Calculated properties

At the DFT (PBEsol) level, interstitial Li in Fe3AlSi2 (P4/mmm) shows a binding energy E_b of one inserted Li atom of -4.60 eV, an insertion voltage for a single Li atom of -4.60 V, a change in cell volume induced by one extra lithium atom of 19.2 Å³ and a change in total magnetization of the cell upon insertion of one Li atom of 1.95 Bohr magnetons.

At the r2SCAN meta-GGA level, Li_i in tetragonal Pt6PdSc (P4/mmm) shows a binding energy E_b of one inserted Li atom of -1.51 eV, an insertion voltage for a single Li atom of -1.51 V, a change in cell volume induced by one extra lithium atom of 11.9 Å³ and a change in total magnetization of the cell upon insertion of one Li atom of 0.00 Bohr magnetons.

At the r2SCAN meta-GGA level, Li_i in hexagonal TiAs (P6_3/mmc) shows a binding energy E_b of one inserted Li atom of -0.25 eV, an insertion voltage for a single Li atom of -0.25 V, a change in cell volume induced by one extra lithium atom of 7.7 Å³ and a change in total magnetization of the cell upon insertion of one Li atom of 0.00 Bohr magnetons.

At the r2SCAN meta-GGA level, Li_i in rhombohedral ZrHf12N7 (R-3) shows a binding energy E_b of one inserted Li atom of -2.97 eV, an insertion voltage for a single Li atom of -2.97 V, a change in cell volume induced by one extra lithium atom of 11.1 Å³ and a change in total magnetization of the cell upon insertion of one Li atom of 0.00 Bohr magnetons.

According to r2SCAN meta-GGA, Li_i in tetragonal WRh2O6 (P4_2/mnm) has a binding energy E_b of one inserted Li atom of 1.87 eV, an insertion voltage for a single Li atom of 1.87 V, a change in cell volume induced by one extra lithium atom of 5.6 Å³ and a change in total magnetization of the cell upon insertion of one Li atom of 0.00 Bohr magnetons.

According to r2SCAN meta-GGA, Li_i in tetragonal PdNi2 (I4/mmm) (remark: with the framework broken) has a binding energy E_b of one inserted Li atom of -1.98 eV.

According to r2SCAN meta-GGA, Li_i in hexagonal TaScN2 (P6_3/mmc) has a binding energy E_b of one inserted Li atom of -5.05 eV, an insertion voltage for a single Li atom of -5.05 V, a change in cell volume induced by one extra lithium atom of 6.6 Å³ and a change in total magnetization of the cell upon insertion of one Li atom of 0.00 Bohr magnetons.

At the r2SCAN meta-GGA level, interstitial Li in Mg2As2O7·2H2O (P21/c) (remark: may include the filling of a band) shows a binding energy E_b of one inserted Li atom of 0.45 eV and an insertion voltage for a single Li atom of 0.45 V.

At the r2SCAN meta-GGA level, Li_i in tetragonal Mn2CeGe4O12 (P4/nbm) shows a binding energy E_b of one inserted Li atom of 2.55 eV, an insertion voltage for a single Li atom of 2.55 V, a change in cell volume induced by one extra lithium atom of 5.9 Å³ and a change in total magnetization of the cell upon insertion of one Li atom of 1 Bohr magnetons.

According to r2SCAN meta-GGA, Li_i in monoclinic MgSi (P2_1/m) (remark: for that concentration alone) has a binding energy E_b of one inserted Li atom of -0.61 eV.

According to r2SCAN meta-GGA, Li_i in monoclinic Ni2GeSi (P2_1/m) has a binding energy E_b of one inserted Li atom of -1.11 eV, an insertion voltage for a single Li atom of -1.11 V, a change in cell volume induced by one extra lithium atom of 10.3 Å³ and a change in total magnetization of the cell upon insertion of one Li atom of 0.00 Bohr magnetons.

According to r2SCAN meta-GGA, Li_i in hexagonal Ti2SiC (P6_3/mmc) has a binding energy E_b of one inserted Li atom of -1.21 eV, an insertion voltage for a single Li atom of -1.21 V, a change in cell volume induced by one extra lithium atom of 10.3 Å³ and a change in total magnetization of the cell upon insertion of one Li atom of 0.00 Bohr magnetons.

At the r²SCAN+rVV10 level, interstitial Li in BiIn3Te2 (I4/mmm) shows a binding energy E_b of one inserted Li atom of 0.64 eV, an insertion voltage for a single Li atom of 0.64 V, a change in cell volume induced by one extra lithium atom of 16.8 Å³ and a change in total magnetization of the cell upon insertion of one Li atom of 0.00 Bohr magnetons.

At the r2SCAN meta-GGA level, Li_i in tetragonal Mo3Gd2O12 (remark: may include the filling of a band) shows a binding energy E_b of one inserted Li atom of 1.07 eV and an insertion voltage for a single Li atom of 1.07 V.

According to r2SCAN meta-GGA, Li_i in rhombohedral Al3GaO6 (R-3) (remark: may include the filling of a band) has a binding energy E_b of one inserted Li atom of -2.77 eV and an insertion voltage for a single Li atom of -2.77 V.

According to r2SCAN meta-GGA, Li_i in trigonal Al4ZrC4 (P-3m1) has a binding energy E_b of one inserted Li atom of 0.35 eV, an insertion voltage for a single Li atom of 0.35 V, a change in cell volume induced by one extra lithium atom of 3.7 Å³ and a change in total magnetization of the cell upon insertion of one Li atom of 0.00 Bohr magnetons.

According to r2SCAN meta-GGA, Li_i in AlHf2N MAX phase has a binding energy E_b of one inserted Li atom of -0.92 eV, an insertion voltage for a single Li atom of -0.92 V, a change in cell volume induced by one extra lithium atom of 6.8 Å³ and a change in total magnetization of the cell upon insertion of one Li atom of 0.00 Bohr magnetons.

At the r2SCAN meta-GGA level, Li_i in L13 CuPt3 shows a binding energy E_b of one inserted Li atom of -0.85 eV, an insertion voltage for a single Li atom of -0.85 V, a change in cell volume induced by one extra lithium atom of 9.3 Å³ and a change in total magnetization of the cell upon insertion of one Li atom of 0.00 Bohr magnetons.